Simulation summary

harmonic transition-state theory on optB88-vdW//rev-vdW-DF2 predicts that AlBrI3* dissociation to AlI3* + Br* on the (110) face of the γ phase of TiAl, Al-terminated (remark: the same calculation in rev-vdW-DF2 missed its lab check on barriers; a reactant or product has no intact minimum) has a log10 of the rate constant of the forward reaction in s⁻¹ at 200 °C of 7.2, a log10 of the rate constant of the forward reaction in s⁻¹ at 300 °C of 8.1 and a log10 of the rate constant of the forward reaction in s⁻¹ at 400 °C of 8.7. harmonic transition-state theory on rev-vdW-DF2 gives the reaction cyclo[C(C(C)2)CCC(CH3)(O)CHCH]* → cyclo[C(CC)CCC(CH3)(O)CHCH]* + C* on Ru(10-11) (remark: this method missed its lab check on barriers) a log10 of the rate constant of the forward reaction in s⁻¹ at 200 °C of 6.2, a log10 of the rate constant of the forward reaction in s⁻¹ at 300 °C of 7.5, a log10 of the rate constant of the forward reaction in s⁻¹ at 400 °C of 8.4 and a log10 kb (s⁻¹ per site, unit coverages) at 300 °C of 0.2. harmonic transition-state theory on RPBE//rev-vdW-DF2 predicts that the reaction MoH(Cp)* → MoH* + (Cp)* on Mo(321) (remark: only an estimate, as no saddle converged) has a log10 of the rate constant of the forward reaction in s⁻¹ at 200 °C of -0.7, a log10 of the rate constant of the forward reaction in s⁻¹ at 300 °C of 1.7, a log10 of the rate constant of the forward reaction in s⁻¹ at 400 °C of 3.4 and a log10 kb (s⁻¹ per site, unit coverages) at 300 °C of -4.2. harmonic transition-state theory on RPBE//rev-vdW-DF2 predicts that the reaction CHNH* → CH* + NH* on Cu(111) has a log10 of the rate constant of the forward reaction in s⁻¹ at 200 °C of -5.0, a log10 of the rate constant of the forward reaction in s⁻¹ at 300 °C of -2.0, a log10 of the rate constant of the forward reaction in s⁻¹ at 400 °C of 0.1 and a log10 kb (s⁻¹ per site, unit coverages) at 300 °C of 5.9. harmonic transition-state theory on optB88-vdW//rev-vdW-DF2 predicts that the RhSi(011) surface process RhCl(PF3)2* + H* → Rh(PF3)2* + HCl* (terminating layer Si, MnP-type crystal, axis order b < a < c) (remark: the same calculation in rev-vdW-DF2 missed its lab check on barriers) has a log10(kf/s⁻¹) at 200 °C, per site at unit coverages of -0.4, a log10(kf/s⁻¹) at 300 °C, per site at unit coverages of 2.0, a log10(kf/s⁻¹) at 400 °C, per site at unit coverages of 3.8 and a log10 kb (s⁻¹ per site, unit coverages) at 300 °C of 7.9. harmonic transition-state theory on r2SCAN+rVV10//rev-vdW-DF2 gives splitting of AlH2(CH3)* into AlH2* + CH3* on the mixed aluminum/scandium-terminated Al3Sc(111) surface (remark: the same calculation in rev-vdW-DF2 missed its lab check on barriers) a log10 of the rate constant of the forward reaction in s⁻¹ at 200 °C of 2.5, a log10 of the rate constant of the forward reaction in s⁻¹ at 300 °C of 4.2, a log10 of the rate constant of the forward reaction in s⁻¹ at 400 °C of 5.4, a log10 kb (s⁻¹ per site, unit coverages) at 300 °C of 7.1 and a common logarithm of the reaction probability per molecule striking the surface from the gas at 300 °C of 0.0. harmonic transition-state theory on RPBE//rev-vdW-DF2 gives the surface step C2H4* + O* → CH2CH* + OH* on the (111) face of platinum a log10(kf/s⁻¹) at 200 °C, per site at unit coverages of -1.2, a log10(kf/s⁻¹) at 300 °C, per site at unit coverages of 1.2, a log10(kf/s⁻¹) at 400 °C, per site at unit coverages of 3.0 and a log10 kb (s⁻¹ per site, unit coverages) at 300 °C of 1.9. harmonic transition-state theory on RPBE//rev-vdW-DF2 predicts that the reaction SiH2I2* → SiH2I* + I* on Si-terminated PtSi(011) (axes b < a < c) precovered with 6.3 Cl per nm² (1.58 nm² cell) (remark: the surface itself rearranges; the barrier may be too high, as the path starts above the reactants' lowest state; the layer rearranges into a higher form than its reference, and a lower one may exist; the reactant is unbound in this method, so this means little) has a log10 of the rate constant of the forward reaction in s⁻¹ at 200 °C of -18.1, a log10 of the rate constant of the forward reaction in s⁻¹ at 300 °C of -12.9 and a log10 of the rate constant of the forward reaction in s⁻¹ at 400 °C of -9.3.